formula & symmetry & case & method & remark & result \\
\hline
alpha-quartz SiO2 & P3221 & C on Si's site next to interstitial O, charge -1, spin 1/2, about C1 symmetry, nucleus: O with 1 Si at 1.64 Å, part of the defect and with the most spin & DD-PBE0 on HSE06 geometries & this charge is never the stable one & a_iso(¹⁷O) -56.9 MHz; A_dip(¹⁷O) (A∥ = A_iso + 2A_dip) -134 MHz; ¹⁷O quadrupole coupling constant -13.3 MHz; local spin population from Voronoi analysis 0.868 electrons \\
hexagonal La2O3 & P-3m1, No. 164 & Al_La, charge +1, spin 1/2, about Cs symmetry, nucleus: O with 1 Al at 1.80 Å and 3 La at 2.53 to 2.72 Å, 3.01 Å from the atom with the most spin, mean of 2 alike & r²SCAN on HSE06 geometries & in a test radical the isotropic part was over 25% off the all-electron value & a_iso(¹⁷O) -6.88 MHz; A_dip(¹⁷O) (A∥ = A_iso + 2A_dip) -8.40 MHz \\
wurtzite ZnO & - & V_Zn-Mg_Zn associate, charge +1, spin 3/2, about Cs symmetry, nucleus: O with 2 Zn at 1.91 Å and 1 Mg at 1.92 Å, 3.44 Å from the atom with the most spin & DD-PBE0 on HSE06 geometries & - & a_iso(¹⁷O) -7.05 MHz; A_dip(¹⁷O) (A∥ = A_iso + 2A_dip) -6.94 MHz; ¹⁷O quadrupole coupling constant 2.33 MHz; local spin population from Voronoi analysis 0.141 electrons \\
alpha-Al2O3 & - & Fe_i, charge 0, spin 1, about S6 symmetry, nucleus: O with 4 Al at 1.86 to 1.98 Å, 4.65 Å from the atom with the most spin, mean of 6 alike & DD-PBE0 on HSE06 geometries & - & a_iso(¹⁷O) -0.79 MHz; A_dip(¹⁷O) (A∥ = A_iso + 2A_dip) -0.16 MHz; ¹⁷O quadrupole coupling constant 2.36 MHz; local spin population from Voronoi analysis 0.001 electrons \\
monoclinic HfO2 & - & V_O-Ti_Hf associate, charge 0, spin 1, on the O site with 3 Hf at a mean 2.08 Å, about C1 symmetry, nucleus: O with 3 Hf at 2.05 to 2.10 Å, 3.65 Å from the atom with the most spin & r²SCAN on HSE06 geometries & in a test radical the isotropic part was over 25% off the all-electron value & a_iso(¹⁷O) -4.45 MHz; A_dip(¹⁷O) (A∥ = A_iso + 2A_dip) -1.39 MHz \\
anatase TiO2 & I41/amd & Cu on Ti's site, charge -2, spin 1/2, about C2v symmetry, nucleus: O with 2 Ti at 1.83 to 1.84 Å and 1 Cu at 2.24 Å, 2.24 Å from the atom with the most spin & PBEsol on HSE06 geometries & - & a_iso(¹⁷O) -5.52 MHz; A_dip(¹⁷O) (A∥ = A_iso + 2A_dip) -4.01 MHz; ¹⁷O quadrupole coupling constant 0.80 MHz; local spin population from Voronoi analysis 0.020 electrons \\
HfZrO4 & Pc & La on Zr's site, polar orthorhombic phase, Hf and Zr in alternate (001) planes, charge 0, spin 1/2, about C1 symmetry, nucleus: O with 1 Zr at 2.12 Å, 2 Hf at 2.13 to 2.24 Å and 1 La at 2.44 Å, 4.67 Å from the atom with the most spin & r²SCAN on HSE06 geometries & a lower, rearranged state exists; in a test radical the isotropic part was over 25% off the all-electron value & a_iso(¹⁷O) -4.82 MHz; A_dip(¹⁷O) (A∥ = A_iso + 2A_dip) -3.91 MHz \\
monoclinic ZrO2 & P21/c, No. 14 & V_Zr-V_O associate, charge -3, spin 1/2, on the O site with 3 Zr at a mean 2.09 Å, about C1 symmetry, nucleus: O with 2 Zr at 1.94 to 1.95 Å, 3.66 Å from the atom with the most spin & PBEsol on HSE06 geometries & - & a_iso(¹⁷O) -4.83 MHz; A_dip(¹⁷O) (A∥ = A_iso + 2A_dip) -0.91 MHz; ¹⁷O quadrupole coupling constant 1.19 MHz; local spin population from Voronoi analysis 0.022 electrons \\
monoclinic InGaZnO4 (indium gallium zinc oxide) & P2/m, No. 10 & V_Ga-Hf_In associate, Ga and Zn ordered in rows, charge -1, spin 1/2, on the In site with 6 O at a mean 2.19 Å, about C1 symmetry, nucleus: O with 2 Ga at 1.89 to 1.91 Å and 1 Zn at 2.00 Å, 2.59 Å from the atom with the most spin & PBEsol on HSE06 geometries & - & a_iso(¹⁷O) -3.09 MHz; A_dip(¹⁷O) (A∥ = A_iso + 2A_dip) -9.71 MHz; ¹⁷O quadrupole coupling constant 4.44 MHz; local spin population from Voronoi analysis 0.057 electrons \\
hexagonal GeO2 & - & B_Ge, charge +1, spin 1, about C1 symmetry, nucleus: O with 2 Ge at 1.73 to 1.75 Å, 4.74 Å from the atom with the most spin & HSE06 & a lower, rearranged state exists & a_iso(¹⁷O) 0.53 MHz; A_dip(¹⁷O) (A∥ = A_iso + 2A_dip) -3.07 MHz; ¹⁷O quadrupole coupling constant -8.09 MHz; asymmetry of the EFG tensor 0.53; local spin population from Voronoi analysis 0.033 electrons; net p-electron spin within the atom's projector augmented-wave sphere 0.030 electrons \\
monoclinic Ga2O3 & - & V_Ga, charge +2, spin 3/2, on the Ga site with 4 O at a mean 1.84 Å, about C1 symmetry, nucleus: O with 2 Ga at 1.98 to 2.00 Å, with the most spin & HSE06 & a lower, rearranged state exists; the state is in doubt; the ground state is unsure & a_iso(¹⁷O) -14.9 MHz; A_dip(¹⁷O) (A∥ = A_iso + 2A_dip) -45.4 MHz; ¹⁷O quadrupole coupling constant -15.0 MHz; asymmetry of the EFG tensor 0.28; local spin population from Voronoi analysis 0.950 electrons; PAW-sphere s spin population of the atom 0.013 electrons \\
B1 MgO & - & V_Mg, charge +2, spin 2, about D4h symmetry, nucleus: O with 6 Mg at 2.08 to 2.14 Å, 2.94 Å from the atom with the most spin, mean of 8 alike & PBEsol on HSE06 geometries & HSE06, which gave the structure, may spread the hole too far; not a gapped ground state in this method & a_iso(¹⁷O) -0.27 MHz; A_dip(¹⁷O) (A∥ = A_iso + 2A_dip) -1.42 MHz; ¹⁷O quadrupole coupling constant -0.58 MHz; local spin population from Voronoi analysis 0.042 electrons \\
tetragonal SrTiO3 & I4/mcm, No. 140 & Cu_Ti, charge -1, spin 1, about C1 symmetry, nucleus: O with 2 Ti at 1.95 to 2.00 Å and 2 Sr at 2.68 to 2.69 Å, 5.84 Å from the atom with the most spin, mean of 2 alike & HSE06 & some of the distortion may be the host's own & a_iso(¹⁷O) -2.30 MHz; A_dip(¹⁷O) (A∥ = A_iso + 2A_dip) -0.88 MHz; ¹⁷O quadrupole coupling constant -1.37 MHz; asymmetry of the EFG tensor 0.03; local spin population from Voronoi analysis 0.010 electrons; PAW-sphere s spin population of the atom 0.001 electrons \\
beta-Si3N4 & - & O_i-Al_Si associate, charge 0, spin 1/2, about C1 symmetry, nucleus: O with 1 N at 1.44 Å and 1 Al at 1.99 Å, part of the defect and with the most spin & DD-PBE0 on HSE06 geometries & - & a_iso(¹⁷O) -42.1 MHz; A_dip(¹⁷O) (A∥ = A_iso + 2A_dip) -81.8 MHz; ¹⁷O quadrupole coupling constant 14.5 MHz; local spin population from Voronoi analysis 0.469 electrons \\